First-principles data

- Ag adatom on a free-standing graphene monolayer with one missing C atom, where it lands, in a periodic sheet of 71 atoms: r²SCAN+rVV10 work function on the side with the atom 3.85 eV
- amorphous 1:2:1 indium-gallium-zinc oxide, O atom (bonded to 2 Ga and 1 Zn; to 1 In, 2 Ga and 1 Zn without the defect; 3.70 Å from the defect) at an O vacancy holding one H (charge -1; as H on metal; the missing O was bonded to 1 In, 1 Ga and 1 Zn; nearest metals In at 2.0 Å, Zn at 2.1 Å, Ga at 2.6 Å, Ga at 3.2 Å and Zn at 3.5 Å): LAK on r²SCAN geometries (remark: such values missed their lab check; a learned potential made the glass; metals trap two of the electrons, and in HSE06 such forms are almost never as stable as charge +1; includes a lasting rearrangement of the glass) ¹⁷O quadrupolar coupling constant C_Q 4.28 MHz